Computed values

According to HSE06, tetragonal Zr3Ni2Ga in P4/mmm has a ΔEf of -0.39 eV atom⁻¹.

At the LAK level, rhombohedral Sn2Hg2ZnS5 in R3m (remark: doubtful: it includes the strain energy of another functional's geometry) shows a ΔEf of -0.29 eV atom⁻¹.

According to PET-OMat-S (machine-learned potential), tetragonal La2Ru4ZnSn3 in P-4m2 has a ΔEf of -0.26 eV atom⁻¹.

According to LDA, monoclinic Mo2S3Se in Pm has a ΔEf of -1.00 eV atom⁻¹.

At the HSE06 level, cubic YbPdCu4 in F-43m shows a ΔEf of -0.25 eV atom⁻¹.

At the r2SCAN level, rutile RuO2 shows a ΔEf of -1.18 eV atom⁻¹. Experimentally, it has a formation enthalpy of -305 kJ/mol (tetragonal, 298 K).

At the PBEsol level, Co8SnGe in C2/m shows a ΔEf of 0.17 eV atom⁻¹.

At the PBEsol level, trigonal In5GaAs2Sb4 in P3m1 shows a ΔEf of -0.08 eV atom⁻¹.